optB86b-vdW on r²SCAN geometries run on V2N (space group P-31m), point defect Mo_V (remark: not checked against measurements) finished: dissolution energy of Mo with elemental bulk Mo and V as reference states = 1.09 eV
r²SCAN run on Nb2N (space group P-31m), Cl trapped at a vacancy of N, the lowest of the inequivalent N sites, Cl next to 6 Nb, including the vacancy's formation, Cl taken from Cl2 gas, removed N referred to the pure element (remark: not checked against measurements) finished: E_sol (no ZPE) = 5.07 eV, zero-point-corrected energy of solution ΔE_sol = 5.12 eV
RPBE on r²SCAN geometries run on W2C (space group P-31m), point defect La_W (remark: not checked against measurements) finished: dissolution energy of La with elemental bulk La and W as reference states = 3.04 eV
PBEsol on r²SCAN geometries run on extra Y atom in amorphous SiO2 with one OH group per six Si, charge +3, Fermi level at the gap centre, ⟨lowest-energy site⟩ averaged over the simulation cells (remark: not checked against measurements; the glass is a bond-switching model) finished: heat of solution relative to bulk Y = -0.40 eV, formation energy with μ_Y set to the energy of an isolated Y atom = -5.01 eV
HSE06 on r²SCAN geometries run on an extra W atom in hydrogenated amorphous silicon carbonitride (SiCN:H) with 21% H, charge +3, Fermi level at mid-gap, mean over cells' lowest sites (remark: not checked against measurements; the glass is a bond-switching model; the guest binds to a flaw of the glass in some cells; the glass settled further in some cells) finished: formation energy with μ_W set to the energy of an isolated W atom = -3.18 eV
r²SCAN run on AuAl2 (space group Fm-3m), Mn on Au's site (remark: not checked against measurements) finished: dissolution energy of Mn with elemental bulk Mn and Au as reference states = 2.02 eV
optB86b-vdW on r²SCAN geometries run on Al2Pt (space group Fm-3m), point defect Ge_Al, chemical potentials bounded by the elemental phases or spontaneous vacancy formation, competing compounds not considered (remark: not checked against measurements) finished: heat of solution of bulk germanium at the Pt-rich limit = -0.59 eV, heat of solution of bulk germanium at the Al-rich limit = 0.73 eV
RPBE on r²SCAN geometries run on Al3Nb (space group I4/mmm), point defect Ag_Al, lowest-energy inequivalent site (remark: not checked against measurements) finished: dissolution energy of Ag with elemental bulk Ag and Al as reference states = 0.99 eV